{"compound": "TiV5W2", "space_group": "I4/mmm", "system": "scandium replacing titanium, 1 in every 4 substituted", "method": "r²SCAN", "density of states within about 0.4 eV of the Fermi level [states/eV per atom]": 1.356}
{"compound": "HfB2", "space_group": "P-3m1", "method": "HSE", "density of states within about 0.4 eV of the Fermi level [states/eV per atom]": 0.077}
{"compound": "WAl12", "space_group": "Im-3", "system": "Ti substituting for Al, 8.33% Ti", "method": "r²SCAN", "density of states within about 0.4 eV of the Fermi level [states/eV per atom]": 0.453}
{"compound": "CaCoCuGe2", "space_group": "I-4m2", "system": "neutral Ge-on-Cu antisite, 25-atom cell", "method": "BEEF-vdW", "density of states within about 0.4 eV of the Fermi level [states/eV per atom]": 0.651, "spin polarisation near the Fermi level [%]": -15.13, "largest spin moment on one atom [μB]": 0.557}
{"compound": "CsCl-type RhIn", "system": "niobium replacing rhodium, 1 in every 16 substituted", "method": "HSE12s", "density of states within about 0.4 eV of the Fermi level [states/eV per atom]": 0.364}
{"compound": "DyCuSb2", "space_group": "P4/nmm", "method": "GGA-PBEsol", "density of states within about 0.4 eV of the Fermi level [states/eV per atom]": 1.360, "spin polarisation near the Fermi level [%]": -76.20, "largest spin moment on one atom [μB]": 4.667}
{"compound": "SnTe2", "space_group": "C2/m", "system": "selenium replacing tellurium, 1 in every 16 substituted", "method": "HSE", "density of states within about 0.4 eV of the Fermi level [states/eV per atom]": 0.493}
{"compound": "In4NP2As", "space_group": "Pmm2", "system": "Ge substituting for P, 1 in 8", "method": "GGA-PBEsol", "density of states within about 0.4 eV of the Fermi level [states/eV per atom]": 0.174}
{"compound": "Sr2Ir5Ge4", "space_group": "Fmmm", "system": "neutral iridium monovacancy (site 2 of 3), 33-atom supercell", "method": "GGA-PBEsol", "density of states within about 0.4 eV of the Fermi level [states/eV per atom]": 0.406}
{"compound": "Sc2CuSi3", "space_group": "Fmmm", "method": "HSEsol", "density of states within about 0.4 eV of the Fermi level [states/eV per atom]": 0.260}
{"compound": "Sc4Pd2AuAg", "space_group": "R-3m", "system": "neutral palladium antisite on the gold site, 32-atom supercell", "method": "GGA-PBEsol", "density of states within about 0.4 eV of the Fermi level [states/eV per atom]": 0.822}
{"compound": "TaPd3", "space_group": "P21/m", "system": "Cu substituting for Pd (site 4 of 4), 1 in 24", "method": "HSE", "density of states within about 0.4 eV of the Fermi level [states/eV per atom]": 0.332}
{"compound": "Ni2CuAl4", "space_group": "C2/m", "system": "palladium replacing nickel (site 2 of 2), with 25% palladium", "method": "DFT-LDA", "density of states within about 0.4 eV of the Fermi level [states/eV per atom]": 0.309}
{"compound": "Nb7Pt", "space_group": "R-3m", "method": "GGA-PBEsol", "density of states within about 0.4 eV of the Fermi level [states/eV per atom]": 0.805}
{"compound": "In5N2P2Sb", "space_group": "I-4m2", "system": "neutral nitrogen monovacancy, 30-atom supercell", "method": "GGA-PBEsol", "density of states within about 0.4 eV of the Fermi level [states/eV per atom]": 0.227}
{"compound": "Zr2TiMoSe8", "space_group": "C2/m", "method": "rVV10", "density of states within about 0.4 eV of the Fermi level [states/eV per atom]": 0.550, "shear modulus (Hill average) [GPa]": 23.97, "Young's modulus (Hill average) [GPa]": 59.66, "Poisson's ratio (Hill average)": 0.244}
{"compound": "TiPd2", "space_group": "I4/mmm", "system": "gold replacing titanium, with 20% gold", "method": "r²SCAN", "density of states within about 0.4 eV of the Fermi level [states/eV per atom]": 0.605}
{"compound": "ZrNiZn3", "space_group": "P-1", "system": "cadmium replacing zinc (6-fold site), 1 in every 18 substituted", "method": "GGA-PBEsol", "density of states within about 0.4 eV of the Fermi level [states/eV per atom]": 0.553}
{"compound": "ZrNi4Ga", "space_group": "F-43m", "system": "neutral zirconium monovacancy, 24-atom supercell", "method": "GGA-PBEsol", "density of states within about 0.4 eV of the Fermi level [states/eV per atom]": 0.802}
{"compound": "Lu3TlC", "space_group": "Pm-3m", "system": "chlorine replacing carbon, 1 in every 8 substituted", "method": "r²SCAN", "density of states within about 0.4 eV of the Fermi level [states/eV per atom]": 0.269}
{"compound": "L12 TaRh3", "space_group": "Pm-3m", "system": "titanium replacing rhodium, 1 in every 24 substituted", "method": "HSE12", "density of states within about 0.4 eV of the Fermi level [states/eV per atom]": 0.313}
{"compound": "Y5Zr3N8", "space_group": "R-3m", "system": "Hf substituting for Zr, 1 in 6", "method": "r²SCAN", "density of states within about 0.4 eV of the Fermi level [states/eV per atom]": 0.204}
{"compound": "PtPd12In3", "space_group": "P4/mmm", "system": "mercury replacing indium (site 1 of 2), 1 in every 6 substituted", "method": "optB88-vdW", "density of states within about 0.4 eV of the Fermi level [states/eV per atom]": 0.975}
{"compound": "Ca3LaY3Te8", "space_group": "R-3m", "system": "scandium replacing yttrium, 1 in every 6 substituted", "method": "HSEsol", "density of states within about 0.4 eV of the Fermi level [states/eV per atom]": 0.287}
{"compound": "Cu3AsS4", "space_group": "P-43m", "system": "cadmium replacing arsenic, 1 in every 4 substituted", "method": "HSE", "density of states within about 0.4 eV of the Fermi level [states/eV per atom]": 0.347}
{"compound": "Ta6GaSb", "space_group": "Pm-3", "system": "neutral antimony antisite on the tantalum site, 32-atom supercell", "method": "HSEsol", "density of states within about 0.4 eV of the Fermi level [states/eV per atom]": 0.554}
{"compound": "Ta2Mo5C3N4", "space_group": "P-6m2", "system": "phosphorus replacing carbon (next to 3 Mo and 3 Ta), with 8.33% phosphorus", "method": "GGA-PBEsol", "density of states within about 0.4 eV of the Fermi level [states/eV per atom]": 0.405}
{"compound": "Sc4InC2S", "space_group": "P-6m2", "system": "neutral sulfur antisite on the indium site, 32-atom supercell", "method": "r²SCAN+rVV10", "density of states within about 0.4 eV of the Fermi level [states/eV per atom]": 0.239}
{"compound": "BaAg3Sn", "space_group": "I4mm", "system": "Cu substituting for Ag (5-fold site), 1 in 15", "method": "HSE", "density of states within about 0.4 eV of the Fermi level [states/eV per atom]": 0.343}
{"compound": "Cu3BiSe4", "space_group": "Pmn21", "method": "GGA-PBEsol", "density of states within about 0.4 eV of the Fermi level [states/eV per atom]": 0.610}
{"compound": "MgYRh2Si2", "space_group": "C2/m", "method": "r²SCAN", "density of states within about 0.4 eV of the Fermi level [states/eV per atom]": 0.413}
{"compound": "SrGa6", "space_group": "P4/mmm", "system": "silicon replacing gallium (3-fold site), 1 in every 24 substituted", "method": "GGA-PBEsol", "density of states within about 0.4 eV of the Fermi level [states/eV per atom]": 0.290}